DFT results

| Crystal | Symmetry | Theory | Bulk modulus [GPa] |
|---|---|---|---|
| MnRhPtAu | Pmmm, no. 47 | PBEsol | 213 |
| In2Ga4P3Sb3 | P3m1 | PET-OMat-S (machine-learned potential) | 52 |
| Pb<sub>5</sub>CdS<sub>6</sub> | P-3m1, no. 164 | SevenNet-l3i5 (machine-learned potential) | 56 |
| Hf<sub>2</sub>RhAl<sub>3</sub> | R-3m, no. 166 | PBEsol | 150 |
| HgZn4SSe4 | I-4m2 | PET-OMAD-S+D3(BJ) (machine-learned potential) | 68 |
| SrLaAuIn | F-43m, no. 216 | PBEsol | 51 |
| GePb<sub>3</sub>C<sub>3</sub>Sn | Amm2, no. 38 | HISS | 93 |
| In3Sn | Pm-3m | PBEsol | 46 |
| InRh2NiC | P4/mmm | HISS | 242 |
| Y<sub>3</sub>Sc<sub>2</sub>AlN<sub>6</sub> | P4/mmm, no. 123 | HSE12 | 193 |
| ordered Mg<sub>0.8</sub>Zn<sub>0.2</sub>Te | I-4m2, no. 119 | PBEsol | 39 |
| Ru<sub>3</sub>CuAl<sub>4</sub> | Pmmm, no. 47 | MACE-MPA-0 (machine-learned potential) | 180 |
| Au<sub>2</sub>InSnSb<sub>2</sub> | R3m, no. 160 | HSE06 | 74 |
| CdAgPt<sub>2</sub>In<sub>2</sub> | P-4m2, no. 115 | HSE06 | 96 |
| Ti<sub>2</sub>MoRu | Fm-3m, no. 225 | HSE06 | 215 |
| Ta<sub>2</sub>VSiC<sub>4</sub> | P3m1, no. 156 | PBEsol | 213 |
| CuHg<sub>2</sub>GaSe<sub>3</sub>S | P1, no. 1 | PBEsol | 62 |
| Sc<sub>4</sub>N<sub>3</sub> | Pm-3m, no. 221 | PET-MAD-S 1.6 (machine-learned potential) | 170 |
| ordered ZnGe<sub>0.5</sub>Si<sub>0.5</sub>P<sub>2</sub> | I-42m, no. 121 | PET-OMat-S (machine-learned potential) | 77 |
| MgY<sub>3</sub>O | Pm-3m, no. 221 | HSE06 | 74 |
| CaPbMo<sub>2</sub>O<sub>8</sub> | I-4, no. 82 | PET-MAD-S 1.6 (machine-learned potential) | 76 |
| ordered CdS<sub>0.6</sub>Te<sub>0.4</sub> | R3m, no. 160 | PET-OMAD-S (machine-learned potential) | 49 |
| FeNi<sub>2</sub>ZnN | P4/mmm, no. 123 | PBEsol | 208 |
| B2 MgSc | - | PET-OMAD-S (machine-learned potential) | 47 |